## rhodium iridium oxide (Rh$_{2}$IrO$_{6}$) (P4$_{2}$/mnm)
r2SCAN results
modulus of rigidity (G): 106 GPa
tensile modulus: 281 GPa
Poisson ratio: 0.33
ρ: 8.72 g/cm³
bulk modulus (K): 269 GPa
A$_{U}$: 2.8